First-principles data

Calculations on CrMoP2 in P-6m2 (P-6m2 order with 19% unlike pairs) with rev-vdW-DF2 (remark: doubtful: it includes the strain energy of another functional's geometry) yield an energy relative to the P-6m2 ordering with 12% unlike pairs of -0.483 meV/atom.